Calculated properties

PET-OMAD-S (machine-learned potential) run on YIr3 [No. 12] (remark: without LO-TO splitting) finished: highest Γ-point phonon frequency = 239 1/cm